Computed values

Within DFT (PBE), wurtzite MgTe (space group P6<sub>3</sub>mc) (under biaxial strain of -1% in the (0001) plane) is found to have an energy relative to the unstrained structure of 1.356 meV per atom and a mean in-plane normal stress in the tension-positive convention of -0.619 GPa.
Within DFT (PBEsol), tetragonal GaScP<sub>2</sub>O<sub>8</sub> (space group P-4) (under biaxial strain of -1% in the (001) plane) is found to have an energy relative to the unstrained structure of 0.250 meV per atom and a mean in-plane normal stress in the tension-positive convention of -0.241 GPa.
Within MACE-MPA-0 (machine-learned potential), a free-standing 2D crystal of InAsS<sub>4</sub> (in-plane strain: +4%, biaxial) is found to have an energy relative to the unstrained structure of 22.41 meV per atom and an average in-plane stress (tensile positive) of 2.153 N/m.
hexagonal ordered GaTe<sub>0.5</sub>Se<sub>0.5</sub> (space group P-6m2) (under biaxial strain of -1% in the (0001) plane) was studied in PET-OMat-S+D3(BJ) (machine-learned potential), where its energy relative to the unstrained structure equals 1.652 meV per atom and its mean in-plane normal stress in the tension-positive convention equals -0.973 GPa.
Within PET-MAD-S 1.6 (machine-learned potential), rhombohedral VZr<sub>4</sub>C<sub>5</sub> (space group R-3m) (under biaxial strain of -0.75% in the (0001) plane) is found to have an energy relative to the unstrained structure of 2.102 meV per atom and a mean in-plane normal stress in the tension-positive convention of -3.677 GPa.
Within MACE-MPA-0 (machine-learned potential), HfZrCN (space group P2/m) (-0.5% uniaxial strain along [001]) is found to have an energy relative to the unstrained structure of 0.419 meV per atom and a tension-positive uniaxial stress of -2.196 GPa.
Within PET-OMat-S (machine-learned potential), monoclinic MnTi<sub>2</sub>Ca<sub>2</sub>O<sub>8</sub> (space group C2/m) (under biaxial strain of +2% in the (001) plane) is found to have an energy relative to the unstrained structure of 5.401 meV per atom and a mean in-plane normal stress in the tension-positive convention of 3.442 GPa.
Within GFN1-xTB (tight binding), trigonal Ga<sub>4</sub>N<sub>3</sub>As (space group P3m1) (uniaxially strained by -1.5% along [1-100]) is found to have an energy relative to the unstrained structure of 1.149 meV per atom and a tension-positive uniaxial stress of -1.590 GPa.